Computed values

Q: What does ωB97X-D3(BJ) give for the transition state of the gas-phase reaction Hf(CH3O)(MeCp)2(CH3) + SiH3OSiOSiH3 → Hf(Si(CH3)(OSiH3)2)(CH3O)(MeCp)2 (singlet path; second reactant: a molecular model of a twofold Si, which is a silylene; surface modeled: silica)?
A: The length of the breaking Hf–C bond is 2.31 Å, the Mayer bond order of the scissile hafnium–carbon bond is 0.94, the interatomic distance R(Hf-Si) of the incipient bond is 3.51 Å, the Mayer bond order of the incipient Hf···Si bond is 0.21, the interatomic distance R(Si-C) of the incipient bond is 2.79 Å and the Mayer bond order of the incipient Si···C bond is 0.15.